normal Si-O bond in the near-interface region of SiO2 on the polar faces of 4H-SiC, 1.7 Å into the amorphous SiO2 from interface 1, the Si face, (0001), of 4H-SiC against SiO2, total charge 0, reaction: among the atoms of Si-O + HF, a step that breaks F-H and forms Si-F and O-H / r²SCAN (remark: one path at one site in one model; not checked against measurements) / ΔEIS vs. neutral site + HF(g) 0.30 eV / energy of the final state with respect to the neutral site plus free HF 1.20 eV
O vacancy near the o-Hf0.5Zr0.5O2(100)/a-SiO2 interface, 1.8 Å into the amorphous SiO2 from interface 1, total charge 0, reaction: Si-Si + HF → Si-F + H-Si / r²SCAN+rVV10 (remark: one path at one site in one model; an end point may not be fully relaxed; may include a change elsewhere in the stack; not checked against measurements) / ΔEIS vs. neutral site + HF(g) -0.70 eV / energy of the transition state with respect to the neutral site plus free HF 0.97 eV